First-principles data

HSEsol run on BiSb3Se3STe2, two-dimensional (2D) nanosheet (remark: doubtful: it includes the strain energy of another functional's geometry) finished: ΔE_mix vs. isostructural 2D BiSb3Se4Te2 and 2D BiSb3S4Te2 = 3.634 meV atom⁻¹
r²SCAN run on Al2AsBi(11-20) (R3m, rhombohedral), 6.4 Å film finished: work function Φ = 4.91 eV
PBE+D3(BJ) run on ordered W0.5Mo0.5STe (Pm, monoclinic), two-dimensional (2D) nanosheet, 2 layers finished: calculated E_gap = 0.00 eV
PBEsol run on ordered In0.6Ga0.4P0.8As0.2 (R3m, rhombohedral) (remark: doubtful: it includes the strain energy of another functional's geometry) finished: ΔH_f = -0.22 eV atom⁻¹